Calculated properties

Calculations on the $\mathrm{Cd_{Ag}}$ defect in AgLaPt$_{4}$ [F-43m] (1 in 4) with GGA-PBEsol yield a density of states N(E) averaged over approximately E$_{F}$ ± 0.4 eV of 0.549 states/eV per atom. With HSE06 hybrid DFT, we obtain for the $\mathrm{In_{Nb}}$ defect in IrNb [P4/mmm] (1 in 16) a density of states N(E) averaged over approximately E$_{F}$ ± 0.4 eV of 0.607 states/eV per atom. With HSE06 hybrid DFT, we obtain for Ag$_{3}$CuLa$_{2}$Sn$_{4}$ [P-4m2] a density of states N(E) averaged over approximately E$_{F}$ ± 0.4 eV of 0.306 states/eV per atom. With HSE12s, we obtain for Ag$_{2}$Cu [P-3m1] a density of states N(E) averaged over approximately E$_{F}$ ± 0.4 eV of 0.227 states/eV per atom.